Simulation summary

r2SCAN+rVV10 gives one CO molecule in GeSe2 glass (most stable site in a single supercell, center 3.2 Å from the nearest unperturbed host atom, shortest guest–host distance d(C–Se) = 3.22 Å, static) (remark: a learned potential made the glass) an ω_harm of the guest (highest mode, fixed host) of 2140 cm⁻¹, a 2nd highest guest harmonic frequency in the frozen-host approximation of 200 cm⁻¹, a 3rd highest harmonic vibrational wavenumber of the guest in the rigid glass of 110 cm⁻¹, a 4th highest harmonic eigenfrequency of the guest with the glass immobilised of 90 cm⁻¹, a 5th highest harmonic eigenfrequency of the guest with the glass immobilised of 80 cm⁻¹ and a 6th highest harmonic eigenfrequency of the guest with the glass immobilised of 60 cm⁻¹.
r2SCAN+rVV10 gives one Kr atom in SnO2 glass (at one cell's bottleneck, in a ring of 6 Sn and 6 O atoms, centred 1.59 Å from the nearest atom of the undisturbed glass, closest contact Kr to O 2.48 Å, at the transition state) (remark: a learned potential made the glass; bonds of the glass change; a lower path may be missing) an ω_harm of the guest (highest mode, fixed host) of 220 cm⁻¹ and a 2nd highest guest harmonic frequency in the frozen-host approximation of 180 cm⁻¹.
r2SCAN+rVV10 gives one Cl2 molecule in TiSi2O6 glass (at one cell's bottleneck, in a ring of 2 Ti, 4 Si and 6 O atoms, centred 2.27 Å from the nearest atom of the undisturbed glass, closest contact Cl to O 2.69 Å, at the transition state) (remark: a learned potential made the glass; bonds of the glass change; for the intact gas, which may also react with the glass) an ω_harm of the guest (highest mode, fixed host) of 530 cm⁻¹, a 2nd highest guest harmonic frequency in the frozen-host approximation of 260 cm⁻¹, a 3rd highest harmonic vibrational wavenumber of the guest in the rigid glass of 200 cm⁻¹, a 4th highest harmonic eigenfrequency of the guest with the glass immobilised of 180 cm⁻¹ and a 5th highest harmonic eigenfrequency of the guest with the glass immobilised of 130 cm⁻¹.
r2SCAN+rVV10 gives one Ar atom in MgSiO3 glass (most stable site in a single supercell, center 2.56 Å from the nearest unperturbed host atom, shortest guest–host distance d(Ar–Mg) = 2.56 Å, static) (remark: a learned potential made the glass; bonds of the glass change) an ω_harm of the guest (highest mode, fixed host) of 200 cm⁻¹, a 2nd highest guest harmonic frequency in the frozen-host approximation of 150 cm⁻¹ and a 3rd highest harmonic vibrational wavenumber of the guest in the rigid glass of 120 cm⁻¹.